Sn$_7$PbO$_{12}$ (P1, No. 1) was studied in mBEEF (remark: doubtful: it includes the strain energy of another functional's geometry), where its mixing enthalpy with respect to P21/c Pb$_2$O$_3$ and P21/c Sn$_2$O$_3$ equals 66.16 meV/atom.
Sn$_5$Pb$_3$O$_{12}$ (P1, No. 1) was studied in LDA (remark: doubtful: it includes the strain energy of another functional's geometry), where its mixing enthalpy with respect to P21/c Pb$_2$O$_3$ and P21/c Sn$_2$O$_3$ equals 57.64 meV/atom.